a-InGaZnO (In:Ga:Zn = 4:2:3), O atom (bonded to 3 In and 1 Ga; 3.02 Å from the defect) at interstitial H (charge -1; as H on metal; nearest metals In at 1.8 Å, In at 2.0 Å, Ga at 2.1 Å, In at 2.6 Å and In at 3.5 Å); r2SCAN (remark: such values missed their lab check; a learned potential made the glass; usually not the lowest form at this charge); C_Q(¹⁷O): -2.62 MHz; asymmetry parameter η of the electric field gradient tensor: 0.43
reaction of HF with the hafnium silicate model compound Hf(OH)3-OSi(OH)3 to break the Hf–O bond under aqueous conditions, 3 additional explicit water molecules, 1 M etchant, alternative to the lowest pathway found, incoming group binds to the metal first; ωB97M-V/SMD//B3LYP-D4 (remark: this method missed its lab check; the metal has fewer neighbors than in many solids, so may react far more easily than its film; the metal may hold too few waters; ωB97M-V's barriers on metals are below measured ones; forms with a further bridge, which can be much lower, were left out); free energy of activation ΔG_act (25 °C, max. rise from reactants or any prior minimum): 64.4 kJ mol⁻¹